DFT results

Q: What does r2SCAN give for orthorhombic Y$_{2}$B$_{3}$C$_{2}$ (space group Cmmm)?
A: The optical dielectric constant (real part, 633 nm) is 0.51 and the ε″(633 nm) is 8.0.

Q: What does r2SCAN give for orthorhombic CuMg$_{3}$Sn$_{2}$S$_{8}$ (space group Imm2)?
A: The μ_Cu is 0.33 μB.

Q: What does r2SCAN give for monoclinic HfTiNb (space group C2/m)?
A: The ⟨V$_{Bader}$⟩(Hf) is 19.3 Å3, the ⟨V$_{Bader}$⟩(Ti) is 14.2 Å3 and the ⟨V$_{Bader}$⟩(Nb) is 24.3 Å3.

Q: What does r2SCAN give for monoclinic Ti$_{2}$VSe$_{4}$ (space group Cm)?
A: The net spin moment is 0.00 μB/atom.